{"formula": "amorphous HfO2 with 6.7 OH per nm²", "case": "reaction WCl5 → WCl4* + Cl*, 1.19 nm² cell, gas at 10 Pa", "xc": "transition-state theory on HSE06-D3(BJ)//r2SCAN+rVV10", "remark": "r2SCAN+rVV10 missed its lab check on sticking probabilities; a higher saddle may lie on the way; includes a rearrangement of the surface; one patch of a glass that a learned potential made; other bonds change too; the product can fall back, so it assumes a further step that takes 1 s", "log10 of the net turnover frequency in s⁻¹ at 150 °C, neglecting competing reactions": 4.1, "log10 of the net turnover frequency in s⁻¹ at 250 °C, neglecting competing reactions": 4.1, "log10 of the net turnover frequency in s⁻¹ at 350 °C, neglecting competing reactions": 4.0, "log10 of the net turnover frequency in s⁻¹ at 450 °C, neglecting competing reactions": 3.9}